{"formula": "MnRh2Ga intermetallic", "sg": "I4/mmm, tetragonal", "xc": "PBEsol+SOC", "magnetic moment [μB per atom]": 1.03}